DFT results

According to r2SCAN+rVV10 with HSE06 band edges, a NbS₂ contact to PtS₂ monolayer (remark: this method failed a lab check: a barrier's change between two contacts, against spectra) has an electron barrier of 1.75 eV and a hole barrier of 0.901 eV. At the r2SCAN+rVV10 with HSE06 band edges level, tetragonal HfGeO₄(001) with a hexagonal Hf(10-10) overlayer (remark: this method failed a lab check: a barrier's change between two metals on one substrate) shows an electron barrier of 1.56 eV and a hole barrier of 4.68 eV. At the r2SCAN+rVV10 with HSE06 band edges level, Fm-3m Pt(111) on P2/c NiWO4(120) (remark: this method failed a lab check: a barrier's change between two metals on one substrate) shows an electron barrier of 1.31 eV and a hole barrier of 2.58 eV. According to r2SCAN+rVV10 with HSE06 band edges, orthorhombic AlInN₂(010) [wurtzite (10-10)] with a hexagonal Ru(10-11) overlayer (remark: this method failed a lab check: a barrier's change between two metals on one substrate) has an electron barrier of 0.480 eV and a hole barrier of 2.04 eV. At the r2SCAN+rVV10 with HSE06 band edges level, an Al(111) contact to GeSe monolayer (remark: this method failed a lab check: a barrier's change between two contacts, against spectra) shows an electron barrier of 0.806 eV and a hole barrier of 1.06 eV. According to r2SCAN+rVV10 with HSE06 band edges, tetragonal CuAlTe₂(110) with a hexagonal TaB₂(10-11) overlayer (remark: this method failed a lab check: a barrier's change between two metals on one substrate) has an electron barrier of 1.37 eV and a hole barrier of 0.742 eV. At the r2SCAN+rVV10 with HSE06 band edges level, cubic ZnS(110) with a monoclinic Nb₂Se(100) overlayer (remark: this method failed a lab check: a barrier's change between two metals on one substrate) shows an electron barrier of 1.40 eV and a hole barrier of 2.00 eV. According to r2SCAN with HSE06 band edges, W on ZnTe(001) (remark: this method failed a lab check: a barrier's change between two contacts on one III–V crystal; this method failed a lab check: a barrier's change between two nitrides or other such compounds on Si or Ge) has an electron barrier of 1.25 eV and a hole barrier of 0.708 eV. At the r2SCAN with HSE06 band edges level, the BP(001)/TiGe₂ interface (remark: this method failed a lab check: a barrier's change between two contacts on one III–V crystal; this method failed a lab check: a barrier's change between two nitrides or other such compounds on Si or Ge) shows an electron barrier of 1.00 eV and a hole barrier of 0.947 eV. According to r2SCAN+rVV10 with HSE06 band edges, tetragonal ZnSb₂O₆(100) with an orthorhombic NiSb₂(101) overlayer (remark: this method failed a lab check: a barrier's change between two metals on one substrate) has an electron barrier of -0.329 eV and a hole barrier of 3.14 eV. At the r2SCAN+rVV10 with HSE06 band edges level, rhombohedral InGaZnO₄(11-20) with a trigonal Sb₂Te(0001) overlayer (remark: this method failed a lab check: a barrier's change between two metals on one substrate) shows an electron barrier of 0.704 eV and a hole barrier of 2.28 eV. According to r2SCAN+rVV10 with HSE06 band edges, Pm-3m Ba3SnO(100) on Fm-3m KF(100) (remark: this method failed a lab check: a barrier's change between two metals on one substrate) has an electron barrier of 2.41 eV and a hole barrier of 5.99 eV. At the r2SCAN with HSE06 band edges level, the BAs(110)/TiC interface (remark: this method failed a lab check: a barrier's change between two contacts on one III–V crystal; this method failed a lab check: a barrier's change between two nitrides or other such compounds on Si or Ge) shows an electron barrier of 1.15 eV and a hole barrier of 0.614 eV. According to r2SCAN+rVV10 with HSE06 band edges, rhombohedral AlF₃(0001) with a cubic Pt(111) overlayer (remark: this method failed a lab check: a barrier's change between two metals on one substrate) has an electron barrier of 4.41 eV and a hole barrier of 6.34 eV. At the r2SCAN+rVV10 with HSE06 band edges level, Pm-3m FeCo(110) on Pnma LaGaO3(100) (remark: this method failed a lab check: a barrier's change between two metals on one substrate) shows an electron barrier of 1.79 eV and a hole barrier of 3.71 eV. According to r2SCAN+rVV10 with HSE06 band edges, a Cu(111) contact to PtS₂ monolayer (remark: this method failed a lab check: a barrier's change between two contacts, against spectra) has an electron barrier of 1.01 eV and a hole barrier of 1.64 eV.